Computed values

## initially bare Ge(100), with buckled dimers (p(2×2)), then modified (added HF: 4.7 per nm²), recoil ejection of F from the surface, kick along the outward normal to the F atom, which has 1 F-Ge bond to the surface and is outermost, 1.28 nm² cell at 0 K
r2SCAN molecular dynamics results
remark: not checked against measurements
outward kinetic energy left to the F once it has escaped (estimated after a recoil of 5.554 eV): 0.17 eV
outward kinetic energy left to the F once it has escaped (estimated after a recoil of 7.558 eV): 2.24 eV

## pristine Pt(111) surface, reaction NMe2* + H* → HNMe2 (ligand's removal by adsorbed hydrogen; following HNMe2 → NMe2* + H*), 1.07 nm² supercell
rev-vdW-DF2//r2SCAN+rVV10 results
remark: not checked against measurements; its electronic state is in doubt
activation barrier: 0.49 eV
reverse barrier (from the adsorbed products): 1.20 eV
overall barrier (largest rise from any state to a later one, desorption included): 1.44 eV

## Co (space group P63/mmc), free-standing (10-10) slab, 1.7 nm thick,, 16 atomic planes, top and bottom Co-terminated, each 0.71 Å from the next plane inward as cut, 300 K, [1-210] transport direction, from projections on atom-centered spheres
PBEsol results
share of the ballistic conductance (layer 1 from the top): 7.2 %
share of the ballistic conductance (layer 2 from the top): 6.3 %
share of the ballistic conductance (layer 3 from the top): 6.3 %
share of the ballistic conductance (layer 4 from the top): 6.0 %
share of the ballistic conductance (layer 5 from the top): 6.2 %
share of the ballistic conductance (layer 6 from the top): 6.0 %

## CH3/Al3Sc(111) adsorption system (Al/Sc-terminated, 4.3 N(CH3)2/nm² preadsorbed), supercell area of 1.16 nm²
rev-vdW-DF2 results
net Bader charge on the adsorbate: -0.75 e
work function change on adsorption: 0.13 eV
highest harmonic wavenumber of the adsorbate: 2992 cm-1

## non-crystalline In–Ga–Zn oxide with [In]:[Ga]:[Zn] = 1:1:4, Zn atom (bonded to 4 O; 3.77 Å from the defect) at an O vacancy with one H 3.6 Å away (charge -1; as H on metal; the missing O was bonded to 2 In and 2 Zn; the metals nearest to the vacant site are In at 1.8 Å, In at 2.1 Å, Zn at 2.3 Å, Zn at 2.4 Å and In at 3.5 Å)
r²SCAN results
remark: such values missed their lab check; a learned potential made the glass; it may ionize in a larger cell; metals trap two of the electrons, and in HSE06 such forms are almost never as stable as charge +1
quadrupole coupling C_Q of ⁶⁷Zn: -26.4 MHz
field-gradient asymmetry η: 0.53

## the gas-phase ligand exchange WBr5 + SiH2Cl2 → WHBr4 + SiHBrCl2
r2SCAN-D4//ωB97X-D3(BJ) results
remark: not checked against measurements; strong spin-orbit coupling is left out
reaction enthalpy at 298 K: -8.1 kJ/mol

## alpha-cristobalite SiO2 (101) surface carrying 4.9 × 10¹⁴ single silanols/cm², band of the Si-O stretch of O bonded to Hf and Si (mixed with the Hf-O stretch of O bonded to Hf and Si; one mode per cell) at the reacting site after the step O-Hf(C5H5)(NMe2)2* → O-HfH(C5H5)(NMe2)* + MeN=CH2 (earlier: HfCp(NMe2)3 binds at O-H and loses NMe2 as HNMe2), 1.6 nm² surface cell
PBEsol results
remark: the product may have lower forms
mean length of the stretching bonds: 1.616 Å

## the gas-phase reaction CoCp(CO)2 + SiF(OSiH3)3 → CoF(CO)2 + Si(OSiH3)3(cyclo[CHCHCHCHCH]), second reactant: a molecular model of a fluoride; surface modeled: silica
ωB97M-V//ωB97X-D3(BJ) results
remark: another of the model's groups binds in the highest saddle, which may lie too low
Eckart tunneling factor at the highest transition state (100 °C, triplet path): 1
Eckart tunneling factor at the highest transition state (200 °C, triplet path): 1
Eckart tunneling factor at the highest transition state (300 °C, triplet path): 1
Eckart tunneling factor at the highest transition state (400 °C, triplet path): 1

## 4H-SiC (space group P63mc), S on C's site next to Ti on Si's site, 4H polytype, charge 0, spin 1, on the quasi-cubic site of C and the quasi-cubic site of Si, about C3v symmetry, nucleus: Ti with 4 C at 2.05 to 2.50 Å and 1 S at 2.31 Å, part of the defect and with the most spin
HSE06 results
remark: transition-metal guests' couplings missed their lab check; much of the isotropic part may be the PAW potential's error; the orbital term is left out, and may be large
principal ⁴⁷Ti hyperfine value (smallest in size): 15.3 MHz
principal ⁴⁷Ti hyperfine value (middle in size): 29.3 MHz
principal ⁴⁷Ti hyperfine value (largest in size): 29.3 MHz
core-polarization part of the isotropic ⁴⁷Ti hyperfine coupling: 32.8 MHz

## nitrided SiO2 film on the polar 4H-SiC surfaces, interstitial H (charge +1; 1.5 Å into the amorphous SiO2 from the interface at the Si face (0001) of 4H-SiC; nearest its centre are H at 0.0 Å, C at 1.1 Å and H at 1.7 Å) in a stack
PBEsol on HSE06 geometries results
remark: atoms' shifts narrowly missed their lab check; one small model of the interface; includes a wider rearrangement of the stack; atoms move off their sites
initial-state Si 2p binding-energy shift caused by the defect (one atom 3.2 Å from the defect's centre): 1.34 eV
initial-state O 1s binding-energy shift caused by the defect (one atom 3.2 Å from the defect's centre): 0.20 eV
initial-state O 1s binding-energy shift caused by the defect (one atom 3.6 Å from the defect's centre): 0.28 eV
initial-state O 1s binding-energy shift caused by the defect (one atom 3.7 Å from the defect's centre, the 3rd highest in value of 3 sorts there): 0.24 eV
initial-state O 1s binding-energy shift caused by the defect (one atom 3.7 Å from the defect's centre, the 2nd highest in value of 3 sorts there): 0.33 eV
initial-state O 1s binding-energy shift caused by the defect (one atom 3.7 Å from the defect's centre, the highest in value of 3 sorts there): 0.39 eV

## aniline adsorbed on β-Si3N4(0001) with 6.0 Si-H and 6.0 NH per nm², associative (non-dissociative) adsorption at 0.67 nm⁻²
HSE06-D3//r2SCAN+rVV10 results
remark: not checked against measurements
adsorption energy (negative if bound): -0.75 eV

## intermediate of the gas-phase reaction CoCp(CO) + Si(OH)3(Si(OH)3) → Co(Si(OH)3)2Cp(CO), triplet, with both the old and the new bonds; second reactant: a molecular model of an oxygen vacancy, which is an Si-Si bond; surface modeled: silica
PW6B95-D3(BJ)//ωB97X-D3(BJ) results
remark: not checked against measurements
enthalpy at 298 K relative to the separated reactants: -23.5 kJ/mol

## the reaction CH3CH(CH3)OH* → CH3CH(CH3)O* + H* on Ru(0001) precovered with 9.8 CO per nm², 1.02 nm² cell
harmonic transition-state theory on RPBE//rev-vdW-DF2 results
remark: the barrier may be too high, as the path starts above the reactants' lowest state; may be too fast, as any rise to the separated fragments isn't counted; the reactant is unbound in this method, so this means little
log10 of the forward rate constant in s⁻¹ (200 °C): 0.7
log10 of the forward rate constant in s⁻¹ (300 °C): 2.7
log10 of the forward rate constant in s⁻¹ (400 °C): 4.2

## bare Si(001)-2×1, band of the Ge-H stretch of GeH bonded to three Si (one mode per cell) at the reacting site after the step H2O(g) → OH* + H* (at the two atoms of one dimer (bare Si and bare Ge)), 2.4 nm² surface cell
rev-vdW-DF2 results
remark: the product may have lower forms
harmonic wavenumber: 1985 cm-1

## non-crystalline MgSiO3, one H2O molecule, at one cell's bottleneck, in a ring of 1 Mg, 4 Si and 5 O atoms, centred 1.8 Å from the nearest atom of the undisturbed glass, closest contact H to O 1.57 Å, at the transition state
r2SCAN+rVV10 results
remark: a learned potential made the glass; bonds of the glass change; for the intact gas, which may also react with the glass; a lower path may be missing
harmonic wavenumber of the guest with the glass held still (highest mode): 3710 cm-1
harmonic wavenumber of the guest with the glass held still (2nd highest mode): 3330 cm-1
harmonic wavenumber of the guest with the glass held still (3rd highest mode): 1610 cm-1
harmonic wavenumber of the guest with the glass held still (4th highest mode): 950 cm-1
harmonic wavenumber of the guest with the glass held still (5th highest mode): 670 cm-1
harmonic wavenumber of the guest with the glass held still (6th highest mode): 590 cm-1

## gaseous GeF4, name: germanium tetrafluoride
G0W0@ωB97X-D3(BJ)//ωB97X-D3(BJ) results
binding energy of occupied level 1 (counted from the highest, with levels of like energy grouped): 16.2 eV
binding energy of occupied level 2 (counted from the highest, with levels of like energy grouped): 16.8 eV
binding energy of occupied level 3 (counted from the highest, with levels of like energy grouped): 18.5 eV

## a-GaZnO (Ga:Zn = 1:1), H atom (neighbours Ga at 1.56 Å (which has 3 O); nearest O at 2.78 and 2.80 Å) at an O vacancy holding one H (charge -1; as H on metal; the missing O was bonded to 1 Ga and 3 Zn; nearest metals Ga at 1.8 Å, Zn at 2.6 Å, Zn at 2.6 Å, Zn at 2.7 Å and Ga at 2.8 Å)
HSE06 on r2SCAN geometries results
remark: such values missed their lab check, which had only other elements; a learned potential made the glass; metals trap two of the electrons; includes a lasting rearrangement of the glass
quadrupole coupling C_Q of ²H: 0.075 MHz
field-gradient asymmetry η: 0.01

## 6-layer WSe2 stacked AbA BcB AbA BcB CaC BcB from bottom to top, registry given bottom first, anions in caps
rev-vdW-DF2 results
remark: not checked against measurements; sensitive to the choice of valence shells
spacing between the facing atomic planes of layers 1 and 2 (from the bottom): 3.183 Å
spacing between the facing atomic planes of layers 2 and 3 (from the bottom): 3.183 Å
spacing between the facing atomic planes of layers 3 and 4 (from the bottom): 3.185 Å
spacing between the facing atomic planes of layers 4 and 5 (from the bottom): 3.183 Å
spacing between the facing atomic planes of layers 5 and 6 (from the bottom): 3.183 Å

## Ti5Si3 (space group P63/mcm), Ge solute, Δμi ≤ 0 and vacancy E_f ≥ 0 as the only bounds on the rich limits, no limits from other compounds
RPBE on r2SCAN geometries results
remark: the same calculation in r2SCAN missed its lab check; this route is in doubt
equilibrium activation energy of diffusion by Ti vacancies, from its most stable site (Ti-rich): 8.51 eV
equilibrium activation energy of diffusion by Ti vacancies, from its most stable site (Si-rich): 4.41 eV

## the aqueous cleavage of the Si-O bond of SiF3-OSi(OH)3 (a cluster model of SiO2) by acid hydrolysis with H3O⁺, no further explicit waters, etchant at 1 mol/L, associative path
LC-ωPBE-D3(BJ)/SMD//B3LYP-D4 results
remark: this method missed its lab check; with so few waters the separated reactants lie too high, so the etchant seems too reactive
Gibbs energy of the reactant complex relative to the separated reactants (25 °C): 3.4 kJ/mol
Gibbs energy of the first transition state relative to the separated reactants (Si-O forms and H transfer, 25 °C): 113.1 kJ/mol
Gibbs energy of the intermediate relative to the separated reactants (adduct, 25 °C): 69.9 kJ/mol
Gibbs energy of the second transition state relative to the separated reactants (Si-O breaks and H transfer, 25 °C): 75.1 kJ/mol
Gibbs energy of the product complex relative to the separated reactants (25 °C): 53.1 kJ/mol

## unsupported 5-cation-layer ZrO2 (100) slab cleaved from the tetragonal P42/nmc phase, orientation given in the axes of a 3.6 × 3.6 × 5.2 Å cell, both faces clean
one-shot HSE06 on r2SCAN+rVV10 orbitals and geometries results
remark: not checked against measurements; it may have no barrier to the lower form; only metastable
surface energy (mean of both faces): 1.53 J/m2
energy relative to the bulk monoclinic (P21/c) phase: 809.9 meV per cation

## amorphous In-Ga-Zn oxide (In:Ga:Zn = 2:1:1), O atom (of a hydroxyl; neighbours Zn at 2.07 Å (which has 4 O), Zn at 2.07 Å (4 O), In at 2.45 Å (4 O); H at 0.971 Å; 0.97 Å from the defect) at interstitial H (charge -1; as a hydroxyl; nearest metals Zn at 2.4 Å, Zn at 2.4 Å, Ga at 2.8 Å, In at 2.9 Å and Ga at 3.0 Å)
r²SCAN results
remark: not checked against measurements; a learned potential made the glass; it may ionize in a larger cell; metals trap two of the electrons, and in HSE06 such forms are almost never as stable as charge +1; without the cell's charged background, about 0.2 eV higher per unit of positive charge; with the core hole its sign may differ
initial-state O 1s binding-energy shift (relative to its element's mean in the defect-free film): -0.09 eV
initial-state O 1s binding-energy shift (relative to the same atom without the defect): 0.05 eV

## antiferrodistortive SrTiO3, Rh-for-Ti substitution (Rh_Ti), charge +1, spin 1, about C1 symmetry, nucleus: O with 1 Ti at 1.92 Å, 1 Rh at 1.99 Å and 2 Sr at 2.71 Å, 1.99 Å from the atom with the most spin
r2SCAN on HSE06 geometries results
remark: some of the distortion may be the host's own
quadrupole coupling eQVzz/h of ¹⁷O: -5.21 MHz
net spin on the atom (in its Voronoi cell): 0.024 electrons

## Pd2Al3 (space group P-3m1), (10-10) cleavage, Ni2Al3-type (D5₁₃), separation across a 1.22 Å interlayer gap, leaving Al outermost on one half and Pd plus Al outermost on the other
r²SCAN results
traction (at a rigid opening of 0.15 Å): 10.9 GPa
traction (at a rigid opening of 0.3 Å): 16.9 GPa
traction (at a rigid opening of 0.45 Å): 19.8 GPa
traction (at a rigid opening of 0.6 Å): 20.5 GPa
traction (at a rigid opening of 0.8 Å): 19.4 GPa
traction (at a rigid opening of 1.05 Å): 16.8 GPa

## the reaction 2 Ni(acac)2(g) + 7 Al(C2H5)3(g) → Ni2Al3(s) + 4 Al(C2H5)2(acac)(g) + 13 C2H4(g) + 13/2 H2(g), acac: acetylacetonate
ωB97M-V with measured sublimation enthalpies and rev-vdW-DF2's formation energy of the solid results
remark: this method missed its lab check
reaction enthalpy at 298 K: -2.17 eV

## a-GaZnO (Ga:Zn = 2:1), O vacancy holding one H (charge 0; as H on metal; the missing O was bonded to 2 Ga and 1 Zn; nearest metals Zn at 1.7 Å, Ga at 2.1 Å, Ga at 2.5 Å, Ga at 3.0 Å and Ga at 3.2 Å)
LAK on r2SCAN geometries results
remark: not checked against measurements; a learned potential made the glass; it may ionize in a larger cell; this form is never the stable one in HSE06
standard deviation of the whole ESR pattern from In, Ga and H hyperfine splittings: 123.3 mT
standard deviation of the whole ESR pattern from In, Ga and H hyperfine splittings (without the nucleus that adds most): 2.6 mT
participation ratio of the spin (as a share of a cell of about 170 atoms): 0.027

## reaction Si3H8* → SiH3SiH2* + SiH3* on Si-terminated IrSi(011) (axes b < a < c) precovered with 7.6 Si per nm², supercell area of 1.57 nm²
rev-vdW-DF2 results
remark: this method missed its lab check on clean surfaces' barriers
activation barrier from the adsorbed reactant: 0.67 eV
reverse activation barrier from the separately adsorbed products: 1.78 eV
energy of the transition state relative to the gas-phase reactant: 0.07 eV

## CF3CCHC(CF2)O adsorbed on Al/Cu-terminated θ-CuAl2(101)
rev-vdW-DF2 results
remark: this method missed its lab check
formation energy (against H2O(g), CH4(g), HF(g) and H2(g)): 8.05 eV

## the reaction H2* + Cl* → HCl* + H* on Si-terminated Mo3Si(110) precovered with 8.9 Cl per nm², 1.35 nm² cell
rev-vdW-DF2 results
remark: this method missed its lab check on clean surfaces' barriers; the layer rearranges into a higher form than its reference, and a lower one may exist; the barrier may be too low, as DFT didn't follow the whole path
activation barrier from the separately adsorbed reactants: 0.88 eV
reverse activation barrier from the separately adsorbed products: 1.38 eV

## N dopant at the O site of amorphous Ga-Zn-O with cation ratio Ga:Zn = 1:2
HSE06 results
remark: a learned potential made the glass; not checked against measurements, and a related check on crystals missed
standard deviation over sites of the reaction energy of filling the O vacancy (from ½N2, charge 0 when empty and -1 when filled, Fermi level at the conduction band minimum): 0.44 eV
standard deviation over sites of the reaction energy of filling the O vacancy (from ½N2, charge +2 when empty and -1 when filled, Fermi level at the conduction band minimum): 0.66 eV

## gaseous GeH2I2
ωB97X-D3(BJ) results
dipole moment: 1.24 D

## IrAl (space group Pm-3m), freestanding nanowire (growth direction [100], diameter 2.44 nm), wire stoichiometry Al52Ir52, 104 atoms in the 1D unit cell
RPBE on rescaled r2SCAN geometries results
density of states at the Fermi level: 0.259 states/(eV atom)